Q: What does rev-vdW-DF2 give for Al(CH3)2Cl on Al/Ni-terminated NiAl(110) with preadsorbed acac (2.4 nm⁻²) (1.64 nm² cell, acac: acetylacetonate)?
A: The closest Al(ads)–Ni(surf) contact is 2.46 Å, the closest Cl(ads)–Al(surf) contact is 2.40 Å, the d(Al–C) in the adsorbate is 1.99 Å and the d(Al–Cl) in the adsorbate is 2.46 Å.